r2SCAN meta-GGA predicts that hexagonal Mg6AgIn2 (P-62m, No. 189) has a mean Bader charge (Mg) of 1.41 e, a mean Bader charge (Ag) of -3.34 e and a mean Bader charge (In) of -2.55 e.
r2SCAN meta-GGA predicts that tetragonal Ta2Pt9Cu (P4/mmm, No. 123) has a states at the Fermi level per eV per atom of its element (Ta 5d) of 0.22, a states at the Fermi level per eV per atom of its element (Pt 5d) of 0.42 and a states at the Fermi level per eV per atom of its element (Cu 3d) of 0.40.
r2SCAN+rVV10 predicts that monoclinic KGdMgS3 (P2_1/m, No. 11) has an electron mass (along a) of 1.4 m_e, an electron mass (along b) of 2.0 m_e and an electron mass (normal to the ab plane) of 12 m_e.
r2SCAN meta-GGA gives orthorhombic Ba3Al2Ge3 (Cmcm, No. 63) a nearest neighbours (Al–Ge) of 2.59 Å and a nearest neighbours (Ba–Ge) of 3.15 Å.
r2SCAN+rVV10 predicts that orthorhombic NaLiCaI4 (Imma, No. 74) has a quadrupole coupling size (Li) of 0.033 MHz, a highest NQR line (Li) of 0.018 MHz, a field gradient Vzz (Ca) of -0.85 ×10²¹ V/m², a field gradient's asymmetry (Ca) of 0.06, a quadrupole coupling size (Ca) of 0.839 MHz and a highest NQR line (Ca) of 0.180 MHz.
r2SCAN meta-GGA gives YCuAu (Cmcm) a permittivity at 633 nm (ε1) of -0.52 and a permittivity at 633 nm (ε2) of 12.
r2SCAN+U gives triclinic Eu2Co(SO4)2(TeO3)2 (P-1, No. 2) a states at the Fermi level per eV per atom of its element (O 2p) of 0.083.
r2SCAN meta-GGA predicts that rhombohedral Zr2NiZn16 (R3m, No. 160) has a permittivity at 633 nm (ε1) of 1.6 and a permittivity at 633 nm (ε2) of 22.
r2SCAN meta-GGA predicts that KCrUO6(NO3) (P21/c) has a quadrupole coupling size (Cr) of 4.16 MHz, a highest NQR line (Cr) of 2.39 MHz, a field gradient Vzz (U) of 98.6 ×10²¹ V/m², a field gradient's asymmetry (U) of 0.15, a field gradient Vzz (N) of 0.64 ×10²¹ V/m² and a field gradient's asymmetry (N) of 0.21.
r2SCAN+rVV10 shifted to the HSE06 gap gives monoclinic Rb2Ag2ThTe4 (C2/m, No. 12) a calculated onset above band gap of 0.84 eV, an onset of direct absorption at 10 per μm of 2.68 eV, a direct absorption at 589 nm of 1.4 per μm and an efficiency of an ideal solar cell 0.5 μm thick by direct absorption of 12.8 %.
r2SCAN+rVV10 predicts that orthorhombic K5OIBr2 (Immm, No. 71) has an electrons per atom (filled shells, Br 4p) of 5.7 and a band centre from the valence band top (filled shells, Br 4p) of -3.73 eV.
r2SCAN meta-GGA gives monoclinic Ca3Pu2ZrN6 (C2/m, No. 12) a net magnetic moment of 0.7 μB/atom.
r2SCAN meta-GGA predicts that Ag6ZnIn (P4/mmm) has a mean Bader basin volume (Ag) of 17.9 Å³, a mean Bader basin volume (Zn) of 14.2 Å³ and a mean Bader basin volume (In) of 18.0 Å³.
r2SCAN+rVV10 gives monoclinic C11H8F7N2O3PS (Pc, No. 7) a mean Bader basin volume (F) of 14.8 Å³.
r2SCAN meta-GGA predicts that PaMnFeP2 (I-4m2) has a permittivity at 633 nm (ε1) of 11 and a permittivity at 633 nm (ε2) of 26.
r2SCAN meta-GGA gives orthorhombic Hf4RhPd (Cmmm, No. 65) (remark: metallic, and in good metals electrons carry most of the heat) a bulk over shear modulus of 2.34, a longitudinal sound speed of 4.19 km/s, a transverse sound speed of 2.19 km/s, a mean sound speed of 2.45 km/s, a Debye temperature of 273 K and a minimum lattice thermal conductivity of 0.67 W/(m K).